DFT results

near-interface H interstitial in the o-Hf0.5Zr0.5O2(100)/a-SiO2 stack, 0.9 Å into the amorphous SiO2 from interface 1, bonded to 1 O at charge +1, bonded to 1 Si at charge -1
functional: r2SCAN
remark: one site in one model; a metastable level in HSE06; the H stays a proton, with its electrons on the stack's own atoms; the same calculation in HSE06 missed its lab check
trap energy above the o-Hf0.5Zr0.5O2 valence band maximum, 0/-1 transition: 1.66 eV